r²SCAN predicts that rhombohedral Eu1 Np1 P2 in R-3m has a calculated E_gap of 0.0 eV.

r²SCAN gives Ba2Pd6ZnSi in R-3m a calculated E_gap of 0.0 eV.

HSE06 gives Pb5I2F8 in R3m a calculated E_gap of 3.7 eV.

HSE06 gives triclinic Br10 Mo3 Se7 Te2 in P-1 a calculated E_gap of 2.4 eV.

HSE06 gives BaSrNi4V4O16 in I-4c2 a calculated E_gap of 4.3 eV.

r2SCAN+rVV10 gives rhombohedral Au3 Bi2 Rb3 in R-3m a calculated E_gap of 1.1 eV.

HSE06 gives orthorhombic Cr3 La2 O12 in Fddd a calculated E_gap of 3.6 eV.

HSE06 gives orthorhombic Ba1 Cu1 Se3 Ti1 in Cmcm a calculated E_gap of 1.4 eV.

HSE06 gives monoclinic C1 Fe2 In1 Mn1 in C2/m a calculated E_gap of 0.0 eV.

HSE06 gives tetragonal strontium copper tellurate in I4/m a calculated E_gap of 3.5 eV.

HSE06 gives RuBr2Cl2 in Cmmm a calculated E_gap of 1.8 eV.

HSE06 gives monoclinic C8H11FN6O7 in Cc a calculated E_gap of 3.5 eV.

r²SCAN gives monoclinic At1 Li1 O6 Sr2 in C2/m a calculated E_gap of 1.7 eV.

r2SCAN+U gives trigonal Cu1 F6 In1 Ni1 in P-31c a calculated E_gap of 0.0 eV.

r2SCAN+U+rVV10 gives CuCr(NH3)4O4 in C2/c a calculated E_gap of 2.2 eV.

r²SCAN gives CaNiGa5 in P4/mmm a calculated E_gap of 0.0 eV.

r²SCAN gives tetragonal Pd12 Ta1 Zn3 in P4/mmm a calculated E_gap of 0.0 eV.

r2SCAN+rVV10 predicts that orthorhombic C9H13NO3S2 in Pmn21 has a calculated E_gap of 3.6 eV.

HSE06 predicts that tetragonal Ca1 Mg1 O4 Zn2 in I-42m has a calculated E_gap of 3.6 eV.

HSE06 gives monoclinic Au2 Ba1 Ge1 Se2 Te2 in C2 a calculated E_gap of 0.8 eV.

HSE06 gives Fr3MnH5 in I4/mcm a calculated E_gap of 3.0 eV.

HSE06 predicts that tetragonal Bi1 K1 O6 Ra1 Te1 in P4/nmm has a calculated E_gap of 2.5 eV.

r²SCAN gives tetragonal Ag1 C1 Ti2 Zr1 in P4/mmm a calculated E_gap of 0.0 eV.

r2SCAN+U predicts that Cd2Cr2O7 in P-1 has a calculated E_gap of 0.6 eV.